First-principles data

Q: What does r2SCAN meta-GGA give for Ag1 Al2 Ga8 [No. 123]?
A: The lightness in the CIE L*a*b* color space is 96, the a* is 0.00, the CIELAB yellow-blue coordinate b* is -1 and the C* is 1.

Task: estimate the r2SCAN meta-GGA result for Ir2 Mn1 Ti1 [No. 225].
Answer: lightness in the CIE L*a*b* color space 81, a* -1, CIELAB yellow-blue coordinate b* 2 and C* 2

Task: estimate the r2SCAN meta-GGA result for Ga3 Rh2 Ru1 Sc3 [No. 189].
Answer: lightness in the CIE L*a*b* color space 73, a* 0.00, CIELAB yellow-blue coordinate b* -3 and C* 3

Task: estimate the r2SCAN meta-GGA result for CsCl-type MnHg [Pm-3m].
Answer: lightness in the CIE L*a*b* color space 70, a* 11, CIELAB yellow-blue coordinate b* -13 and C* 17

Task: estimate the r2SCAN meta-GGA result for Ge1 Mn1 [No. 191].
Answer: lightness in the CIE L*a*b* color space 77, a* -1, CIELAB yellow-blue coordinate b* 3 and C* 3

Task: estimate the r2SCAN meta-GGA result for In1 Sc2 [No. 189].
Answer: lightness in the CIE L*a*b* color space 75, a* 4, CIELAB yellow-blue coordinate b* 5 and C* 6

Task: estimate the r2SCAN meta-GGA result for CaLa2Pd9 [R-3m].
Answer: lightness in the CIE L*a*b* color space 78, a* 3, CIELAB yellow-blue coordinate b* 4 and C* 5

Task: estimate the r2SCAN meta-GGA result for Na1 Pb3 [No. 221].
Answer: lightness in the CIE L*a*b* color space 93, a* 0.00, CIELAB yellow-blue coordinate b* 3 and C* 3

Q: What does r2SCAN meta-GGA give for Ag4 Al3 In1 Sr2 [No. 115]?
A: The lightness in the CIE L*a*b* color space is 88, the a* is -2, the CIELAB yellow-blue coordinate b* is 7 and the C* is 7.

Task: estimate the r2SCAN meta-GGA result for C1 Ge1 Sn1 Y4 [No. 63].
Answer: lightness in the CIE L*a*b* color space 74, a* -2, CIELAB yellow-blue coordinate b* 8 and C* 8

Task: estimate the r2SCAN meta-GGA result for B4 Ni4 Zr1 [No. 137].
Answer: lightness in the CIE L*a*b* color space 79, a* -1, CIELAB yellow-blue coordinate b* 14 and C* 14

Task: estimate the r2SCAN meta-GGA result for Ge1 La2 Pd2 [No. 15].
Answer: lightness in the CIE L*a*b* color space 77, a* -1, CIELAB yellow-blue coordinate b* 8 and C* 8